Simulation summary

According to optB88-vdW//r2SCAN+rVV10, the reaction Hf(NO3)4 → Hf(NO3)3* + NO3* at a full inhibitor layer of aniline (bound by aniline + OH* → C6H6N* + H2O; 4.2 per nm²) on amorphous HfO2 with 6.7 OH per nm² (1.19 nm² cell) (remark: not checked against measurements; one patch of a glass that a learned potential made; other bonds change too) has an adsorbed-product state energy with respect to the isolated reactants of 1.03 eV.
At the rev-vdW-DF2//r2SCAN+rVV10 level, the reaction MoCl5 → MoCl4* + Cl* at a full inhibitor layer of benzoic acid (bound by PhCOOH → C7H5O2* + ½ H2; 5.6 per nm²), less one molecule per cell, on bare TiN(100) (1.78 nm² cell) (remark: not checked against measurements) shows an adsorbed-product state energy with respect to the isolated reactants of -1.17 eV.